DFT results

Within MACE-MPA-0 (machine-learned potential), Al1 Ru1 Ti2 (space group P4/mmm, No. 123) is found to have a bulk modulus of 172 GPa.